Calculated properties

## glassy InGaZnO4, In atom (neighbours O at 2.13, 2.13, 2.18, 2.21 and 2.21 Å; H at 2.44 Å; nearest metal Zn at 3.13 Å; 1.96 Å from the defect) at an O vacancy holding one H (charge 0; as H on metal; the missing O was bonded to 3 In and 1 Ga; nearest metals Ga at 1.7 Å, In at 2.0 Å, In at 2.3 Å, In at 2.5 Å and Ga at 3.4 Å)
r2SCAN results
remark: a learned potential made the glass; this form is never the stable one in HSE06
atomic s spin population ρs in the PAW sphere: 0.009 electrons
p spin population ρp inside the atom's PAW sphere: 0.005 electrons
d-projected spin population within the atomic PAW sphere: 0.001 electrons